Simulation summary

Task: estimate the r2SCAN result for intermetallic SrAgAuSn2 (space group I-4m2, tetragonal).
Answer: density of states at the Fermi energy including spin-orbit interaction 0.31 per eV per atom

Task: estimate the r2SCAN result for intermetallic MnPd8Au2 (space group C2/m, monoclinic).
Answer: net spin moment 0.57 Bohr magnetons per atom

In the lab, NiS (B8, P63/mmc) shows an ordered moment of 1.5 μB (for Ni, 0 K).
Q: What does HSE06 give for millerite (NiS) (space group R3m, rhombohedral)?
A: The largest unsigned sphere-projected magnetic moment among nickel sites is 1.09 μB.

Task: estimate the r2SCAN+rVV10 result for Ba3Cd2Sb4 (space group C2/m).
Answer: shear elastic modulus 21.6 GPa, E 54.3 GPa, lateral contraction ratio ν 0.26, mass per unit volume 5.96 g/cm3, bulk modulus −V(∂P/∂V) 36.6 GPa and elastic anisotropy index Aᵁ 0.53